First-principles data

Calculations on a neutral missing oxygen atom in AgTaSiO5 (C2/c, no. 15) (in the oxygen-rich limit) with DFT-HSE06 yield a formation energy of 4.63 eV.

Calculations on the (103) face of Pt2SnSb (platinum tin antimonide) (Pmmn, no. 59) with DFT-r2SCAN yield a work function of 4.68 eV.